crystal & system & method & remark & log10 of the uptake rate on TiN(100) over that on SiO2 (150 °C) & log10 of the uptake rate on TiN(100) over that on SiO2 (250 °C) \\
\hline
clean TiN(100) vs. a-SiO2 with 4.1 OH/nm² & initial uptake of tricarbonyl(cycloheptatriene)molybdenum after the inhibitor (dimethylamino)trimethylsilane (100 Pa; a full layer wherever it stays), P_prec = 10 Pa & transition-state theory on optB88-vdW//r2SCAN+rVV10 (no better than guessing on published processes) & r2SCAN+rVV10 missed its lab check on sticking probabilities; first steps on ideal surfaces, not a film's selectivity; one patch of a glass that a learned potential made; the slab has a lower form; this approach missed its lab check on selectivity; uptake on SiO2 is rough; uptake on TiN(100) may be too high & 23.5 & 20.0 \\